Computed values

DFT-r2SCAN run on Ni3Si (nickel silicide) [Pm-3m, cubic], Ge incorporated on the Ni sublattice, element-rich limits at μi = μi(pure element) or where a vacancy formation energy reaches zero, other compounds neglected (remark: not checked against measurements) finished: solution energy of Ge under Ni-rich conditions, relative to bulk Ge = 0.72 eV, solution energy of Ge under Si-rich conditions, relative to bulk Ge = 0.14 eV
r2SCAN+rVV10 run on monoclinic HfO2 with a fluorinated (001) face carrying bridging fluorine at an areal density of 7.6 nm⁻², F atom (bonded to Si, and to Hf of the surface; one of 2 alike) of intact adsorbed SiF4, adsorbed at a surface density of 0.95 × 10¹⁴ per cm² (remark: one of several forms of this termination; the surface is metastable, as it has a lower form; at best metastable, as a reacted form is lower) finished: fluorine–silicon bond length = 1.83 Å, fluorine–hafnium bond distance to the surface = 2.23 Å, vertical distance above the highest heavy atom of the adsorbate-free surface = 1.2 Å
RPBE//rev-vdW-DF2 run on reaction cyclo[CH(SiH2)CHCHCHCH]* → cyclo[CH(SiH)CHCHCHCH]* + H* on Si-terminated HfSi(210) (axes b < c < a) (remark: not checked against measurements) finished: surface reaction energy ΔE, each adsorbate in its own cell = -0.26 eV
r2SCAN+rVV10 run on non-crystalline Na2Si2O5, one N2 molecule, saddle point at a single cell's diffusion bottleneck, whose center is 0.74 Å from the closest atom of the guest-free glass, closest contact d(N–Na) = 2.34 Å (remark: a learned potential made the glass; bonds of the glass change; what the saddle joins is unconfirmed; the barrier is only a lower bound for its path; one of the path's saddles is unconfirmed, so the barrier may be too low; a lower path may be missing) finished: net Bader charge on the molecule = -0.06 e, molecular bond length = 1.114 Å, max. glass-atom displacement = 1.73 Å, deformation energy of the glass = 0.96 eV
PBEsol + a Boltzmann size-effect model run on TaIr intermetallic [Pmma, orthorhombic], single-crystalline, specularity parameter p = 0, average over crystal orientations (remark: not checked against measurements; its bulk resistivity comes from a calculation that missed its lab check; the lattice has imaginary phonons at 295 K in one or more functionals) finished: ρ(295 K) of a square wire, w = h = 5 nm = 51.5 μΩ cm, ρ(295 K) of a square wire, w = h = 10 nm = 41.4 μΩ cm, ρ(295 K) of a square wire, w = h = 20 nm = 36.6 μΩ cm, ρ(295 K) of a square wire, w = h = 50 nm = 33.8 μΩ cm
RPBE//r2SCAN+rVV10 run on α-AlF3(01-12) plus one AlF3 unit, ligand transfer F* + GeCl4 → Cl* + GeFCl3, which hands Cl to the added Al atom (originally bonded to 5 F), surface area of 1.92 nm² per cell (remark: not checked against measurements) finished: adsorption energy of the unreacted molecule (negative = exothermic) = 0.36 eV, energy of the adsorbed product state with respect to the separated reactants = 0.73 eV, ΔE_rxn (separated reactants → separated products, lowest-energy surface configuration found) = 0.40 eV
DFT-r2SCAN run on antipolar orthorhombic Pbca Hf0.5Zr0.5O2 with cation fractions of 3.12% barium and 3.12% tungsten, σ = 0, single SQS configuration, Hf15Zr15BaWO64 (remark: not checked against measurements) finished: total energy relative to the ferroelectric orthorhombic phase (Pca21) = -14.3 meV per formula unit
binary-encounter-Bethe (BEB) theory on G0W0 levels//ωB97X-D3(BJ) run on gaseous InH2(NEtMe), name: (ethylmethylamido)dihydridoindium (remark: not checked against measurements) finished: electron-impact TICS at 10 eV = 0.370 Å², electron-impact TICS at 12 eV = 1.07 Å², electron-impact TICS at 15 eV = 2.87 Å², electron-impact TICS at 20 eV = 6.58 Å², electron-impact TICS at 30 eV = 11.8 Å², electron-impact TICS at 50 eV = 16.1 Å²
DFT-r2SCAN run on Ge-doped m-Hf0.75Zr0.25O2 (P21/c), 6.25 cat% Ge, σ = 0, single SQS configuration, Hf23Zr7Ge2O64 finished: mean static relative permittivity at constant strain = 18.6, minimum principal value of the static relative permittivity tensor at fixed strain = 15.8, intermediate principal clamped static permittivity ε^S = 19.0, largest principal static relative permittivity ε^S = 21.0
harmonic transition-state theory on r2SCAN+rVV10//rev-vdW-DF2 run on *AlH(CH3)2 → *AlH(CH3) + *CH3 on Al3Sc(111) (Al/Sc-terminated, Sc precoverage 10.3 nm⁻²), in-plane cell area 1.16 nm² (remark: the same calculation in rev-vdW-DF2 missed its lab check on clean surfaces' barriers; the program warned about an electronic state; further bonds break past the saddle) finished: log10 of the reaction probability per incident gas molecule at 300 °C = 0.0
r2SCAN + harmonic transition-state theory run on Ta [Im-3m, cubic], diffusion of interstitial P (remark: not checked against measurements; most of the impurity would be trapped at vacancies, so a measured diffusivity would be lower) finished: log₁₀[D(100 °C)/(m² s⁻¹)] = -19.3, log₁₀[D(400 °C)/(m² s⁻¹)] = -13.4, log₁₀[D(800 °C)/(m² s⁻¹)] = -10.7, effective activation energy of diffusivity, −kB d(ln D)/d(1/T), at 400 °C = 0.99 eV, log10 D0 (D0 in m²/s, T = 400 °C) = -6.0
LAK on r2SCAN geometries run on amorphous InZnO_x (In/Zn = 1/2), O atom (bonded to 1 In and 3 Zn; 3.46 Å from the defect) at interstitial H (charge +1; as a hydroxyl; nearest metals Zn at 2.4 Å, Zn at 2.5 Å, Zn at 2.5 Å, In at 2.6 Å and Zn at 2.6 Å) (remark: such values missed their lab check; a learned potential made the glass) finished: ¹⁷O quadrupole coupling constant (C_Q) = -2.13 MHz
ωB97M-V/SMD//B3LYP-D4 run on Cd(OH)(H2O)2-TeH + H2O2 reaction in water (Cd–Te bond oxidation, cluster model of CdTe), with 3 more explicit water molecules and 1 mol dm⁻³ etchant, oxidation in more than one step, not the most favourable route found (remark: this method missed its lab check; probably too high, as this functional overestimates saddles with a long O-O bond; the metal has fewer neighbors than in many solids, so may react far more easily than its film; the metal may hold too few waters; ωB97M-V's barriers on metals are below measured ones) finished: Gibbs free energy barrier at 25 °C (largest rise from the reactants or any preceding minimum) = 103.9 kJ/mol
CCSD(T)//ωB97X-D3(BJ) run on ligand redistribution WBr5(g) + Al(CH3)2Cl(g) → WBr4Cl(g) + Al(CH3)2Br(g) (remark: not checked against measurements; strong spin-orbit coupling is left out) finished: reaction enthalpy ΔHr (298 K) = 4.2 kJ/mol
RPBE run on substitutional Ti on the Rh site at the Σ3 (111)[1-10] symmetric tilt grain boundary of CsCl-type RhAl, solute coverage of one atom per 0.61 nm² (remark: not checked against measurements; the fracture surfaces are metastable) finished: Δ(2γ_int) per solute atom in the Rice-Wang model, solute in the as-cleaved position (negative = embrittling) = -0.14 eV
CCSD(T)//PBE0-D3(BJ) run on gas-phase reaction SnMe3(OAc) → SnMe3 + OAc (remark: not checked against measurements; the program warned about an electronic state) finished: reaction enthalpy for bond cleavage at 298 K = 410.6 kJ/mol
PW6B95-D3(BJ)//ωB97X-D3(BJ) run on ligand redistribution TaHCl4(g) + SiH4(g) → TaH2Cl3(g) + SiH3Cl(g) (remark: not checked against measurements) finished: reaction enthalpy ΔHr (298 K) = 61.3 kJ/mol
r2SCAN+rVV10//rev-vdW-DF2 run on surface reaction Si(CH3)3* → Si(CH3)2* + CH3* on θ-phase CuAl2(101) (Al/Cu termination) (remark: the same calculation in rev-vdW-DF2 missed its lab check) finished: reaction barrier measured from the adsorbed reactant = 0.54 eV
DFT-PBEsol run on β-Si3N4(0001) with surface densities of 6.0 nm⁻² for NH2 and 6.0 nm⁻² for NH, band of the N-H stretch of weakly hydrogen-bonded NH bonded to two Si (3 modes per cell) at the reacting site before the step N-H* + HfCl4 → N-HfCl3* + HCl, in-plane cell area of 1.5 nm² (remark: such values missed their lab check in r2SCAN+rVV10) finished: intensity-weighted band center in the harmonic approximation = 3162 cm⁻¹
HISS run on S vacancy with added F near the interface of amorphous HfO2 on monolayer WS2, within 1L WS2, 1.5 Å away from interface no. 1 (remark: one site in one model; the same calculation in HSE06 missed its lab check) finished: E(+1/0) − Ev, 1L-WS2 = 1.14 eV
PBE0-D3(BJ)/SMD//B3LYP-D4 run on In(OH)2(H2O)-NH2 + H2O2 reaction in water (In–N bond oxidation, cluster model of InN), extra explicit H2O: 3, etchant: 1 mol/L, reaction type: multistep oxidation (remark: this method missed its lab check; includes the metal's uptake of water; the metal may hold too few waters) finished: Gibbs free energy of the first transition state (In-O bond formation and H transfer) relative to the separated reactants at 25 °C = 20.2 kJ/mol
HSE06 ΔSCF on r2SCAN geometries run on amorphous In-Ga-Zn-O (In:Ga:Zn = 1:3:6), O atom (neighbours Zn at 1.90 Å (which has 4 O), Zn at 1.92 Å (4 O), Zn at 1.96 Å (4 O), Zn at 2.34 Å (4 O); 2.35 Å from the defect) at an O vacancy (charge 0; the missing O was bonded to 1 Ga and 3 Zn; nearest metals Zn at 1.5 Å, Ga at 1.6 Å, Zn at 2.0 Å, Zn at 2.7 Å and Zn at 3.5 Å) (remark: not checked against measurements; a learned potential made the glass) finished: oxygen 1s core-level binding energy minus its mean value in the film without defects = -0.12 eV
optB88-vdW//rev-vdW-DF2 run on reaction Zr(CH3CH(CH2)CH3)Br3* → Zr(CH3C(CH2)CH3)Br3* + H* on Al-terminated D023-ZrAl3(110) (remark: this method puts whole depositions too far uphill) finished: surface reaction energy ΔE, each adsorbate in its own cell = 0.02 eV
LAK on r2SCAN geometries run on amorphous InZnO_x (In/Zn = 1/1), O atom (bonded to 1 In and 3 Zn; 2.55 Å from the defect) at an O vacancy with one H 2.3 Å away (charge -1; as H on metal; the missing O was bonded to 1 In and 3 Zn; the metals nearest to the vacant site are In at 1.9 Å, Zn at 2.0 Å, Zn at 2.2 Å, Zn at 2.2 Å and In at 3.0 Å) (remark: such values missed their lab check; a learned potential made the glass; it may ionize in a larger cell; metals trap two of the electrons, and in HSE06 such forms are almost never as stable as charge +1) finished: ¹⁷O quadrupole coupling constant (C_Q) = 2.96 MHz